We ran r2SCAN on a Zn atom (bonded to 4 O at 1.93 to 2.01 Å) in amorphous InGaZnO$_{4}$ with a low mass density of 5.53 g cm⁻³ (melt-quench model no. 1, without defects) (remark: such values missed their lab check; a learned potential made the glass) and found that its quadrupole coupling C_Q of ⁶⁷Zn is 27.7 MHz and its field-gradient asymmetry η is 0.60.
We ran LAK on r²SCAN geometries on a Zn atom (neighbours O at 1.82, 1.84 and 1.99 Å; nearest metal Ga at 2.78 Å; 2.66 Å from the defect) at an O vacancy (charge +2; the missing O was bonded to 1 Ga and 2 Zn; nearest metals Zn at 2.4 Å, Ga at 2.5 Å, Zn at 2.7 Å, Zn at 3.0 Å and Zn at 3.4 Å) in non-crystalline In–Ga–Zn oxide with [In]:[Ga]:[Zn] = 5:1:3 (remark: such values missed their lab check; a learned potential made the glass; includes a lasting rearrangement of the glass) and found that its quadrupole coupling C_Q of ⁶⁷Zn is 49.9 MHz and its field-gradient asymmetry η is 0.79.